{"compound": "MgZnO2:Mo (space group Pmc2₁) with Mo substituting 12.5% of Mg, [Mo_Mg] = 2.6×10²¹ cm⁻³", "system": "ordered alloy, periodic array of neutral dopants, at the undoped r2SCAN lattice, site symmetry 1, no spin-orbit coupling", "method": "LAK on r²SCAN geometries", "remark": "not checked against measurements; the host is distorted throughout the cell; another form is close in energy, and other methods may prefer it", "calculated mean energy of the third-lowest majority-spin in-gap impurity band relative to the VBM [eV]": 2.26, "calculated bottom of the third-lowest majority-spin impurity band in the gap (above the valence band edge) [eV]": 2.12, "calculated top of the third-lowest majority-spin impurity band in the gap (above the valence band edge) [eV]": 2.33, "filling of the third impurity band from the bottom of the gap, majority spin [%]": 100, "share on Mo of the third-lowest majority-spin impurity band in the gap [%]": 54, "share on Mo's neighbors of the third-lowest majority-spin impurity band in the gap [%]": 18}